Computed values

1. hydroxylated α-Al2O3(0001), with 15.3 bridging OH per nm², C atom (in a molecule with no bond to the surface; bonded to 3 H and C; one of 2 alike) of intact adsorbed 3-hexyne, coverage 0.73 per nm²: PBEsol ΔSCF on r2SCAN+rVV10 geometries (remark: not checked against measurements) core-level C 1s binding-energy shift (relative to C bonded to 3 H and C in gaseous hexyne) -1.00 eV
2. additional F atom in a-Ru₈₀P₂₀, one cell, lowest-energy site, 5 × Ru at 2.13, 2.17, 2.20, 2.48, 2.71 Å, zero-point energy not included: PBEsol on rescaled r2SCAN geometries (remark: not checked against measurements; a learned potential made the glass) solution energy at the most stable site (per atom, from F2 gas) -0.27 eV
3. Hf adatom at a close-packed Rh(100) step: transition-state theory on RPBE with PBEsol's prefactor (remark: the same calculation in r2SCAN+rVV10 missed its lab check on barriers; the prefactor is assumed, and may be tenfold off) rate per path of descending the step by exchange (25 °C) 0.011 s⁻¹, rate per path of descending the step by exchange (100 °C) 7.8 s⁻¹, rate per path of descending the step by exchange (250 °C) 14000 s⁻¹, rate per path of descending the step by exchange (400 °C) 900000 s⁻¹
4. reaction Pt(CH3)2(cod)(g) + (CH3)3CNH2(g) → Pt(s) + CH3C(CH2)NH2(g) + 11/2 C2H4(g), cod: 1,5-cyclooctadiene: ωB97M(2) with measured sublimation enthalpies (remark: the same calculation in ωB97M-V missed its lab check) reaction enthalpy at 298 K 3.41 eV
5. gaseous InH3(NHMe2), name: (dimethylamine)trihydridoindium: G0W0@ωB97X-D3(BJ)//ωB97X-D3(BJ) binding energy of occupied level 1 (counted from the highest, with levels of like energy grouped) 9.7 eV
6. Mn_Ru substitutional defect in the outermost plane of the stepped Ru(101̄5) facet: r2SCAN+rVV10 on rescaled rev-vdW-DF2 geometries (remark: the same calculation in rev-vdW-DF2 missed its lab check on pure metals) substitution energy (Mn taken from a free Mn atom, Ru returned to solid Ru) -4.36 eV, segregation energy (from the like site 3.9 Å deep, negative if this site is favored) -0.89 eV
7. amorphous In-Ga-Zn-O (In:Ga:Zn = 1:1:2), Zn atom (bonded to 4 O; 3.85 Å from the defect) at interstitial H (charge -1; as H on metal; nearest metals Zn at 1.6 Å, In at 1.9 Å, Ga at 2.5 Å, Ga at 3.0 Å and Ga at 3.4 Å): DFT-r2SCAN (remark: not checked against measurements; a learned potential made the glass; usually not the lowest form at this charge; includes a lasting rearrangement of the glass; without the cell's charged background, about 0.2 eV higher per unit of positive charge; with the core hole its sign may differ) initial-state Zn 1s binding-energy shift (relative to its element's mean in the defect-free film) 0.21 eV, initial-state Zn 1s binding-energy shift (relative to the same atom without the defect) 0.11 eV
8. α-cristobalite SiO₂(101) with an F coverage of 4.9 nm⁻², ligand transfer F* + AlH(CH3)2 → H* + AlF(CH3)2, which hands H to a top Si atom (originally bonded to 3 O and 1 F), lateral cell area of 1.63 nm²: ωB97M-V//r2SCAN+rVV10 (remark: r2SCAN+rVV10 missed its lab check on barriers; a higher saddle may lie on the way) activation barrier (from the adsorbed state) 0.23 eV, transition-state energy (relative to the separated reactants) -0.30 eV, reverse barrier (from the adsorbed products) 0.81 eV, overall barrier (largest rise from any state to a later one, desorption included) 0.60 eV